Simulation summary

At the HISS level, tetragonal Fe<sub>2</sub>WCSn (P4/mmm) (ε<sub>biax</sub> = -1% in the (001) plane) shows an average DOS within approximately ±0.2 eV of the Fermi level of 0.198 states/eV per atom, a spin polarization near the Fermi level of -71.24 % and a maximum local spin moment of 2.512 μ_B.